DFT results

crystal, space group, case, theory, remark, surface formation energy [J m-2]
Ca3Ag2Al7 intermetallic, No. 166, (10-11)-oriented surface, r2SCAN meta-GGA, -, 1.00
phosphorus trioxide (P4O6), No. 11, (111)-oriented surface, r2SCAN+rVV10, -, 0.11
Cu11Au7Si2 (copper gold silicide), No. 5, (100)-oriented surface, r2SCAN meta-GGA, -, 1.20
Ba2RhH6, I4/mmm, (103) surface, r2SCAN meta-GGA, -, 0.48
TmRu intermetallic, No. 221, (111)-oriented surface, r2SCAN meta-GGA, -, 1.86
scheelite lithium lutetium fluoride, -, (123)-oriented surface, r2SCAN meta-GGA, -, 0.70
NbCoP, Pnma, (210) surface, r2SCAN meta-GGA, -, 1.99
Cs2N3I, No. 139, (213)-oriented surface, r2SCAN+rVV10, -, 0.26
Y3ScO6 (yttrium scandium oxide), No. 206, (111)-oriented surface, r2SCAN meta-GGA, -, 1.05
ScNiAl2 intermetallic, No. 63, "(170)-oriented surface, spin polarization neglected", r2SCAN meta-GGA, -, 1.75
ordered TiRu2Sn0.4Si0.6, No. 12, (110)-oriented surface, r2SCAN+rVV10, may be polar, 3.00
Al3TaN4 (aluminum tantalum nitride), No. 156, (11-22)-oriented surface, r2SCAN meta-GGA, -, 2.17
ReTa2RhBi12O28, No. 1, (01-1)-oriented surface, r2SCAN meta-GGA, -, 0.56
Tm3Pt2Ga9, Immm, (010) surface, r2SCAN meta-GGA, -, 1.20
Zn4Ni9NbLi2Sb2, No. 139, "(001)-oriented surface, spin polarization neglected", r2SCAN meta-GGA, -, 0.25
VReFeSi (vanadium rhenium iron silicide), No. 216, "(110)-oriented surface, spin polarization neglected", r2SCAN meta-GGA, -, 2.97
ScZrRu2 intermetallic, No. 225, (211)-oriented surface, r2SCAN meta-GGA, -, 2.46
Hg10GeTcSe4S8, Pc, (11-1) surface, r2SCAN+rVV10, perhaps lowered by a distortion, 0.31
RaSrTi2O6, Pm-3m, (210) surface, r2SCAN+rVV10, -, 1.49
WOsSi, F-43m, (110) surface, r2SCAN meta-GGA, -, 2.95
CuLi2SbS4, No. 121, (100)-oriented surface, r2SCAN meta-GGA, -, 0.47
MgMoN2 (magnesium molybdenum nitride), No. 194, (0001)-oriented surface, r2SCAN meta-GGA, may be polar, 3.62
MoBO3, No. 167, (01-12)-oriented surface, r2SCAN+U, -, 1.58
Al3LiNa3K3Ge2O12, No. 1, (111)-oriented surface, r2SCAN meta-GGA, -, 0.89